Calculated properties

Within DFT (r2SCAN), F1 La2 N1 Se1 (No. 12) is found to have a distance to the next valence band of 0.28 eV. F6 W1 Zn1 (No. 148) was studied in r²SCAN+U, where its electron effective mass equals 24.00 m_e. Y2Rh2Zn (Immm) was studied in DFT (r2SCAN), where its elastic constant (C44) equals 19.2 GPa, its elastic constant (C55) equals 35.3 GPa and its elastic constant (C66) equals 41.2 GPa. Ag2 O8 Pt3 (No. 12) was studied in DFT (r2SCAN), where its mean Bader charge (Ag) equals 0.91 e, its mean Bader charge (Pt) equals 1.66 e and its mean Bader charge (O) equals -0.85 e.